{"formula": "VSi₂", "sg": "I4/mmm, tetragonal", "xc": "r²SCAN+SOC", "electronic density of states near the Fermi level (within about 0.4 eV) [states/eV per atom]": 0.401}
{"formula": "InSnBi", "sg": "F-43m", "case": "(110) surface, 10.3 Å film", "xc": "GGA-PBEsol", "surface energy γ [J m⁻²]": 0.33}
{"formula": "TiPb₃O₅", "sg": "P2₁, monoclinic", "case": "Ag-on-Pb substitution (site 2 of 3), doped with 16.7% silver", "xc": "mBJ", "net spin magnetisation per cell [Bohr magnetons]": 1, "largest on-site spin moment [Bohr magnetons]": 0.461}
{"formula": "Cu2CdO4", "sg": "I41/a", "xc": "GGA-PBEsol", "enthalpy of formation [eV atom⁻¹]": -0.74}